Simulation summary

HSE06 on r2SCAN+rVV10 geometries gives GaN in the flat-layer P6_3/mmc-type hexagonal structure (planarity imposed), 33.3% of cation sites occupied by Nd (zero pressure, one Ga32Nd16N48 SQS) (remark: this method missed its lab check; 4f levels left out) a theoretical energy band gap (counting any defect levels) of 2.12 eV.
DFT (r2SCAN) gives an In atom (with a share of the trapped electrons; neighbours O at 2.13, 2.16, 2.20 and 2.32 Å; nearest metal Ga at 3.11 Å; 1.41 Å from the defect) at an O vacancy (charge 0; the missing O was bonded to 3 In and 1 Zn; nearest metals In at 1.4 Å, In at 2.0 Å, In at 2.7 Å, Zn at 2.7 Å and Ga at 3.1 Å) in amorphous InGaZnO4 (cooled at 3 K/ps) (remark: a learned potential made the glass; it may ionize in a larger cell) a change in s-orbital occupation in the atomic sphere relative to the same atom in the defect-free structure of 0.17.
r2SCAN+rVV10 gives HfO2 with the monoclinic P21/c structure and dual cation substitution by Al (3.12%) and Nb (3.12%) (zero pressure, one Hf30AlNbO64 SQS) an effective CN of O of 3.4 and an average bond length l_av of O of 2.116 angstrom.
rev-vdW-DF2 gives SiBr3Cl adsorbed on Si-terminated NbSi2(10-12) (remark: this method missed its lab check) a ΔE_ads (negative for stable adsorption) of -0.50 eV and an E_form using HCl, SiH4, HBr and H2 gases as references of -3.53 eV.
transition-state theory on r2SCAN+rVV10 gives Mo(CO)6 adsorbed on amorphous MoO3 with an OH density of 4.1 nm⁻², as a model of native Mo oxide (cell footprint 1.46 nm², gas pressure set to 10 Pa) (remark: not checked against measurements; one patch of a glass that a learned potential made) a log10 of the equilibrium fractional coverage of the molecular (non-dissociated) precursor state at 250 °C, ignoring its reactions of -6.9.
r2SCAN molecular dynamics predicts that the recoil ejection of SiCl from the surface of H-terminated Si(100)-(2×1) (initially one H per dimer atom) with 0.8 H atoms per nm² replaced by Cl (single trajectory, recoil energy 9.692 eV, whole SiCl group kicked along the outward surface normal, 3 Si–Si bonds to the surface, group's Si atom 1.94 Å below the topmost atom, 1.18 nm² cell, 0 K) has a maximum atomic displacement in the slab as the SiCl clears the surface of 1.03 angstrom.
DFT (LDA) predicts that anatase TiO2 ((100) film at -0.5% biaxial strain, space group Imma, the ideal anatase cell's axes) (remark: the same calculation in PBEsol on the r2SCAN+rVV10 structure missed its lab check) has a high-frequency dielectric constant along a of 6.85, a relative permittivity at optical frequencies for E ∥ b of 6.96 and an ε_∞ (E ∥ c) of 6.27.
ωB97X-D3(BJ) gives gaseous chd⁺ (doublet, cation of: 1,3-cyclohexadiene) a ZPE of 3.333 eV.
DFT (r2SCAN) gives interstitial arsenic diffusion in rutile stannic oxide (path: the lowest for long-range travel, charge +3) (remark: depends on the cell's size; a rival form or path lies close; not checked against measurements) a minimum eigenvalue of ΔP_ij = P_ij(saddle) − ⟨P_ij(ground state)⟩, averaged over orientations, P being the elastic dipole tensor (positive for expansion) of -20.1 eV, a second-largest eigenvalue of the migration dipole tensor P_sad − ⟨P_gs⟩, ground state averaged over its orientations, positive sign for dilation of 8.1 eV and a largest eigenvalue of ΔP_ij = P_ij(saddle) − ⟨P_ij(ground state)⟩ averaged over orientations (positive for lattice expansion) of 19.1 eV.
LAK on r2SCAN geometries predicts that an O atom (bonded to 4 Zn; 3.81 Å from the defect) at interstitial H (charge +1; as a hydroxyl; nearest metals Zn at 2.5 Å, In at 2.5 Å, Zn at 2.8 Å, In at 2.8 Å and Zn at 2.8 Å) in amorphous In-Ga-Zn oxide (In:Ga:Zn = 1:3:6) (remark: such values missed their lab check; a learned potential made the glass) has a ¹⁷O QCC (C_Q) of -2.11 MHz.
RPBE on rescaled rev-vdW-DF2 geometries gives substitutional Ru at a lattice site 2.3 Å below the stepped Mo(321) surface (remark: the same calculation in rev-vdW-DF2 missed its lab check on pure metals) a ΔE_sub (Ru from Ru(s), Mo to Mo(s)) of 0.76 eV and an impurity segregation energy, E(this site) − E(same site type 4.0 Å deep) of 0.25 eV.
DFT (PBEsol) gives Cu (Fm-3m) (in shear on (111) along [11-2], other stresses relaxed) (remark: the same calculation in r2SCAN missed its lab check) a theoretical strength in shear τ_th (first local maximum of the Cauchy stress) of 2.49 GPa.